First-principles data

Task: estimate the DFT (r2SCAN) result for Ba3Cu2O5 (Cmcm).
Answer: V/N 16.9 A^3/atom

Q: What does r2SCAN+U give for Li2Ba7SrMn2W2Te2O24 (No. 160)?
A: The V/N is 13.8 A^3/atom.

Q: What does r2SCAN+rVV10 give for La2MgPtSe5 (No. 9)?
A: The V/N is 25.4 A^3/atom.

Task: estimate the DFT (r2SCAN) result for Ti2B (No. 140).
Answer: V/N 12.6 A^3/atom

Q: What does HSEsol give for La7Bi2Br6 (Fm-3m)?
A: The V/N is 31.6 A^3/atom.

Task: estimate the r2SCAN+rVV10 result for hafnyl nitrate (No. 148).
Answer: V/N 12.9 A^3/atom

Task: estimate the r2SCAN+rVV10 result for Mn3RuGaSb5 (No. 156).
Answer: V/N 22.1 A^3/atom

Task: estimate the DFT (r2SCAN) result for MgNi3Fe5Cr3O16 (No. 160).
Answer: V/N 10.2 A^3/atom

Task: estimate the DFT (r2SCAN) result for Cu2Cd2O5 (No. 141).
Answer: V/N 12.6 A^3/atom

Q: What does DFT (r2SCAN) give for La2AlN3 (No. 36) (without spin polarization)?
A: The V/N is 16.2 A^3/atom.

Q: What does r2SCAN+rVV10 give for Ba6Si2OS (No. 14)?
A: The V/N is 34.4 A^3/atom.

Task: estimate the r2SCAN+rVV10 result for Ti2CO2 (P-6m2).
Answer: V/N 11.9 A^3/atom

Q: What does DFT (r2SCAN) give for Mn2Be17 (No. 166)?
A: The V/N is 8.5 A^3/atom.

Task: estimate the DFT (r2SCAN) result for ZnAuF3 (No. 47).
Answer: V/N 16.2 A^3/atom

Task: estimate the r2SCAN+U result for NiCoVO5 (No. 15).
Answer: V/N 11.7 A^3/atom

Task: estimate the r2SCAN+U result for MnVO4 (No. 4).
Answer: V/N 10.5 A^3/atom